DFT results

Formula & Space group & System & Theory & Result \\
\hline
tetragonal Al₂SbAs & #115 & Ir substitutional on Al, atomically ordered alloy & r²SCAN+rVV10 & distance from the Ir atom to its nearest neighbour, As (charge +2) 2.40 Å; displacement of the Ir atom from the lattice site (charge +2) 0.14 Å; distance from the Ir atom to its nearest neighbour, As (charge +1) 2.41 Å; displacement of the Ir atom from the lattice site (charge +1) 0.20 Å; distance from the Ir atom to its nearest neighbour, As (charge 0) 2.42 Å; displacement of the Ir atom from the lattice site (charge 0) 0.28 Å \\
cubic Al₄Sb₃As & #215 & Ir substitutional on Al, atomically ordered alloy & DD-RSH-CAM & distance from the Ir atom to its nearest neighbour, As (charge +1) 2.42 Å; displacement of the Ir atom from the lattice site (charge +1) 0.16 Å; distance from the Ir atom to its nearest neighbour, As (charge 0) 2.43 Å; displacement of the Ir atom from the lattice site (charge 0) 0.27 Å; distance from the Ir atom to its nearest neighbour, As (charge -1) 2.43 Å; displacement of the Ir atom from the lattice site (charge -1) 0.25 Å \\